Computed values

r²SCAN predicts that a (100)-oriented NiMg₄O₅ surface in #12 (12.8 Å slab) has a mean distance to the nearest neighbour of 2.006 Å, a distance between the film's outermost nuclei of 11.74 Å and a shortest distance between two atoms of 1.877 Å.

MS1 predicts that a (0001) thin film of Co₅Ru₂ (t_film ≈ 14 Å, surface ∥ parent {111}_cubic, outermost Ru → Ir) has a density of states within about 0.2 eV of the Fermi level of 0.867 states/eV per atom, a spin polarisation near the Fermi level of -32.36 % and a largest spin moment on one atom of 2.021 μB.

PBEsol gives a (001)-oriented Sn₆Pd₄La surface in #121 (10.0 Å slab) a density of states within about 0.2 eV of the Fermi level of 0.404 states/eV per atom.

PBEsol predicts that a Sn-on-Sb substitution (next to 1 Al and 3 In) in AlInPSb in #156 (1/18 substitution) has a theoretical gap between filled and empty levels of 0.000 eV.

PET-MAD-S 1.6 (machine-learned potential) gives Ga₆Y₆Se₂S in #12 a shear modulus (Hill average) of 46.26 GPa, a Young's modulus (Hill average) of 114.6 GPa, a highest zone-centre vibration of the computed cell of 272.2 cm⁻¹, an energy of mixing from Y2Ga2Se and Y2Ga2S in the R-3m structure of 3.347 meV/atom, a Poisson's ratio (Hill average) of 0.239 and a longitudinal speed of sound in a polycrystal of 4.841 km/s.

r²SCAN gives a (112̄0)-oriented Au₄SrBa surface in #191 (9.5 Å slab) a mean distance to the nearest neighbour of 2.945 Å, a distance between the film's outermost nuclei of 7.139 Å and a shortest distance between two atoms of 2.722 Å.

PBEsol gives a Sn-on-Co substitution in D019 Co₃W (1/18 substitution) a density of states within about 0.4 eV of the Fermi level of 0.883 states/eV per atom, a net spin moment of the cell of 0.000 μB and a largest spin moment on one atom of 0.000 μB.

PBEsol gives a neutral missing Fe atom in Rh₄FeMg₂Ge in #123 (32-site supercell) a density of states within about 0.4 eV of the Fermi level of 0.438 states/eV per atom, a spin polarisation near the Fermi level of 9.42 %, a net spin moment of the cell of 13.03 μB and a largest spin moment on one atom of 3.282 μB.

HISS predicts that a (100) thin film of NiBaO₂ (~14 Å thick) has an ionization energy of 5.18 eV.

PBEsol gives MnV2Co6Ge3 in Immm a formation energy of -0.28 eV/atom.

DD-RSH-CAM predicts that a S-on-O substitution (2-fold site) in H₈CdCuO₄Cl₄ in #2 (1/8 substitution) (remark: doubtful) has a theoretical widest gap near the Fermi level of 6.067 eV.

PET-OMat-S (machine-learned potential) gives a neutral missing Pd atom (next to 2 Al, 2 Hf and 8 Pd) in AlPd₆Hf in #123 (32-atom supercell, elemental reference states) a formation energy of 1.86 eV.

MACE-MPA-0 (machine-learned potential) gives Ba6CaMg in I4/mmm an elastic constant C44 of 9.88 GPa, a Poisson's ratio (Hill average) of 0.283, a longitudinal speed of sound in a polycrystal of 2.327 km/s, a transverse speed of sound in a polycrystal of 1.279 km/s and an elastic Debye temperature of 112.1 K.

rMS-RPBEl predicts that the (010) surface of Ga2Al2AsSb3 in Cm (10.7 Å film) has an electron affinity of 4.05 eV.

HSE06 predicts that a (110)-oriented cesium peroxide surface in #64 (10.6 Å slab) has a mean distance to the nearest neighbour of 2.147 Å, a distance between the film's outermost nuclei of 9.053 Å and a shortest distance between two atoms of 1.473 Å.

HSE12s predicts that LuScPd2 in Immm has a theoretical band gap of 0.00 eV.

r²SCAN predicts that W substituting for Mn in B2 NiMn in Pm-3m (3.7% W) has a lattice constant a of 2.922 Å, a mean distance from the doped site to its 8 nearest neighbours of 2.520 Å and a change in volume per atom of 0.310 %.

LDA gives a neutral missing Si atom (next to 4 Hf, 4 Si and 1 Ti) in NbTiHfSi₆ in #8 (36-atom supercell, elemental reference states) (remark: doubtful: it includes the strain energy of another functional's geometry) a formation energy of 2.08 eV.

r²SCAN gives Zn₂CdMg₃Te₃S₃ in #6 a mean electron effective mass of 0.20 m_e.

PBEsol gives a Ca-on-Rb substitution (10-fold site) in CoRb₅TeO₂ in #123 (1/20 substitution) (remark: doubtful: the moment doesn't fit the electron count, so bands are partly filled on this k-mesh) a net spin moment of the cell of 8.238 μB and a largest spin moment on one atom of 1.638 μB.

r²SCAN+D3(BJ) predicts that GaAl₃Se₂S₂ in #8 has a mean electron effective mass of 0.56 m_e.

PET-OMat-S (machine-learned potential) gives In substituting for Ga in Mn2Zn5Ga in Pbam (1 in 4) a substitution energy of 0.77 eV.

HSE06 gives a (112̄0)-oriented AgIr₃Sc₄ surface in #166 (11.4 Å slab) a work function of 3.91 eV.

HSE06 predicts that a Hf-on-Y substitution (site 4 of 4) in InSc₃Y₄N₈ in #44 (1/8 substitution) has a theoretical widest gap near the Fermi level of 1.062 eV and a theoretical gap between filled and empty levels of 0.000 eV.

AM05 gives a neutral Sb vacancy in half-Heusler NiMnSb in F-43m (24-atom cell, from the pure elements) (remark: doubtful: it includes the strain energy of another functional's geometry) a formation energy of 4.38 eV.

MS-PBEl gives a neutral missing Sn atom (site 1 of 2) in HgSn₃Pb₂Te₆ in #2 (36-atom supercell, elemental reference states) (remark: doubtful: it includes the strain energy of another functional's geometry) a formation energy of 0.63 eV.

LDA predicts that a neutral missing S atom (next to 1 Cd and 5 Pb) in SnCdPb₆S₈ in #10 (32-atom supercell, elemental reference states) has a formation energy of 2.35 eV.

Measurements on SiC (phase not stated) find an electron mass of 0.6 m_e (mean value). r²SCAN+D3(BJ) predicts that silicon carbide in #136 has a mean electron effective mass of 0.36 m_e.

HSE06 predicts that a (010)-oriented RhFeS₄ surface in #14 (11.0 Å slab) (remark: doubtful: this k-mesh is coarse for a metal) has an ionization energy of 5.50 eV.

LAK predicts that a (112̄0)-oriented HfBeSi surface in #194 (9.2 Å slab) has a work function of 4.62 eV.

vdW-DF2 predicts that PbSnBe₂Sb₄ in #82 has a density of states within about 0.4 eV of the Fermi level of 0.186 states/eV per atom and an energy of mixing from BeSnSb2 and BePbSb2 in the I-42d structure of 1.780 meV/atom.

HSE06 predicts that a (110)-oriented AlRbS₂ surface in #40 (5.2 Å slab) has an ionization energy of 5.87 eV.